Calculated properties

cubic Co22B6Sb (Fm-3m, no. 225) was studied in r2SCAN + spin-orbit coupling, where its spin magnetisation equals 1.34 T. tetragonal MnNi9In2 (P4/mmm, no. 123) was studied in r2SCAN + spin-orbit coupling, where its spin magnetisation equals 0.60 T.